Calculated properties

| formula | space group | case | functional | result |
|---|---|---|---|---|
| ordered Sn0.8Ge0.2Se2 | P-3m1 | Sb on the Sn site (site 2 of 2), 1 in 12 | rVV10 | electronic density of states near the Fermi level (within about 0.4 eV) 0.304 states/eV per atom |
| TaNb2WS8 | P-6m2 | neutral Ta vacancy, 48-atom cell | r2SCAN+D3(BJ) | electronic density of states near the Fermi level (within about 0.4 eV) 0.493 states/eV per atom |
| Ba2MgAu3Zn4 | P-4m2 | neutral Au vacancy (4-fold site), 30-atom cell | HSE | electronic density of states near the Fermi level (within about 0.4 eV) 0.481 states/eV per atom |
| MnGa2SbO8 | Cmmm | Zn substituting for Ga, 1 in 4 | r²SCAN | electronic density of states near the Fermi level (within about 0.4 eV) 0.378 states/eV per atom; degree of spin polarisation around EF 69.66 %; M_tot per cell 3.008 μ_B; maximum site-projected spin moment 2.378 μ_B |